Calculated properties

formula & system & theory & remark & result \\
\hline
O vacancy near the interface of SiO$_2$ deposited on the polar faces of GaN & a-SiO$_2$/GaN(0001) Ga-face, interface 1, 1.2 Å into the a-SiO$_2$ & TASK & one site in one model; a metastable level in HSE06; the same calculation in HSE06 missed its lab check & defect transition level (+2/+1) above E$_V$ of GaN 1.99 eV; defect transition level (+1/0) above E$_V$ of GaN 1.45 eV \\
O on N's site with added H near the interface of Si3N4 on the polar faces of GaN & 1.4 Å deep in GaN, interface 1, Ga-face (0001) GaN/Si$_3$N$_4$ & TASK & one site in one model; one charge is only metastable; includes a wider rearrangement of the stack; its depth differs with its charge; the same calculation in HSE06 missed its lab check & defect transition level (+2/+1) above E$_V$ of GaN 4.27 eV \\